bare Mo(110) versus amorphous SiO2 with 4.1 Si-CH3 per nm², initial uptake of MoCl5 after the inhibitor (dimethylamino)trimethylsilane (100 Pa; a full layer wherever it stays), precursor at 10 Pa
functional: transition-state theory on rev-vdW-DF2//r2SCAN+rVV10 (no better than guessing on published processes)
remark: this method missed its lab check on sticking probabilities; first steps on ideal surfaces, not a film's selectivity; one patch of a glass that a learned potential made; the limits are for a further step that takes 1 s or no time; the slab may have a lower form; this approach missed its lab check on selectivity; uptake on Mo(110) may be too high
lower limit of log10 of the uptake rate on Mo(110) over that on methylated SiO2 (250 °C): 18.9
lower limit of log10 of the uptake rate on Mo(110) over that on methylated SiO2 (400 °C): 15.8
lower limit of log10 of the uptake rate on Mo(110) over that on methylated SiO2 (550 °C): 13.8
upper limit of log10 of the uptake rate on Mo(110) over that on methylated SiO2 (250 °C): 22.2
upper limit of log10 of the uptake rate on Mo(110) over that on methylated SiO2 (400 °C): 18.4
upper limit of log10 of the uptake rate on Mo(110) over that on methylated SiO2 (550 °C): 16.0